r2SCAN run on CsCa3Ge4 (space group Pmmn) finished: volume = 28.1 Å³/atom